Calculated properties

formula, space group, method, mean Ni–neighbor distance (10 nearest neighbors) [Å], mean Co–neighbor distance (10 nearest neighbors) [Å]
Ir4Pt2CoNiSi8, Cm, GGA-PBEsol, 2.596, 2.575